According to HSE06 on r²SCAN geometries, an O atom (neighbours Zn at 1.87 Å (which has 4 O), In at 2.05 Å (4 O), In at 2.10 Å (3 O); 2.97 Å from the defect) at an O vacancy holding one H (charge 0; as H on metal; the missing O was bonded to 1 In, 1 Ga and 2 Zn; nearest metals Ga at 1.9 Å, Zn at 2.0 Å, In at 2.2 Å, Zn at 2.7 Å and Ga at 3.5 Å) in low-density a-InGaZnO4 (ρ = 5.53 g/cm³) (remark: not checked against measurements; a learned potential made the glass; it may ionize in a larger cell; this form is never the stable one in HSE06) has an isotropic ¹⁷O hyperfine coupling of -62.2 MHz, a principal ¹⁷O hyperfine value (smallest in size) of -52.1 MHz, a principal ¹⁷O hyperfine value (middle in size) of -52.4 MHz and a principal ¹⁷O hyperfine value (largest in size) of -82.2 MHz.

At the DFT-r2SCAN level, an O atom (neighbours Ga at 1.86 Å (which has 4 O), Zn at 2.00 Å (4 O), In at 2.23 Å (5 O); H at 2.20 Å; 2.2 Å from the defect) at interstitial H (charge 0; as H on metal; nearest metals Zn at 1.7 Å, Zn at 1.9 Å, In at 2.7 Å, Ga at 3.1 Å and In at 3.3 Å) in a-In–Ga–Zn–O with cation ratio In:Ga:Zn = 3:1:2 (remark: a learned potential made the glass; the structure isn't a minimum in HSE06; this form is never the stable one in HSE06) shows an isotropic ¹⁷O hyperfine coupling of -74.0 MHz, a principal ¹⁷O hyperfine value (smallest in size) of -41.0 MHz, a principal ¹⁷O hyperfine value (middle in size) of -42.0 MHz and a principal ¹⁷O hyperfine value (largest in size) of -139 MHz.

According to HSE06 on r²SCAN geometries, an O atom (neighbours Ga at 1.86 Å (which has 4 O), Zn at 1.97 Å (4 O), In at 2.19 Å (5 O), In at 2.35 Å (6 O); 3.06 Å from the defect) at an O vacancy holding one H (charge 0; as H on metal; the missing O was bonded to 2 In, 1 Ga and 1 Zn; nearest metals In at 2.0 Å, In at 2.0 Å, In at 2.6 Å, In at 3.3 Å and Ga at 3.5 Å) in a-In–Ga–Zn–O with cation ratio In:Ga:Zn = 5:1:3 (remark: not checked against measurements; a learned potential made the glass; the structure isn't a minimum in HSE06; it may ionize in a larger cell; this form is never the stable one in HSE06) has an isotropic ¹⁷O hyperfine coupling of -44.0 MHz, a principal ¹⁷O hyperfine value (smallest in size) of -35.8 MHz, a principal ¹⁷O hyperfine value (middle in size) of -35.8 MHz and a principal ¹⁷O hyperfine value (largest in size) of -60.3 MHz.

At the DFT-r2SCAN level, an O atom (neighbours Ga at 1.81 Å (which has 4 O), Zn at 1.89 Å (3 O), Zn at 1.96 Å (4 O); 3.1 Å from the defect) at an O vacancy (charge +1; the missing O was bonded to 2 Ga and 1 Zn; nearest metals Zn at 1.9 Å, Ga at 2.1 Å, Ga at 2.3 Å, Ga at 3.5 Å and Zn at 3.8 Å) in a-GaZnO (Ga:Zn = 2:1) (remark: not checked against measurements; a learned potential made the glass; this form is never the stable one in HSE06) shows an isotropic ¹⁷O hyperfine coupling of -53.7 MHz, a principal ¹⁷O hyperfine value (smallest in size) of -43.3 MHz, a principal ¹⁷O hyperfine value (middle in size) of -43.6 MHz and a principal ¹⁷O hyperfine value (largest in size) of -74.2 MHz.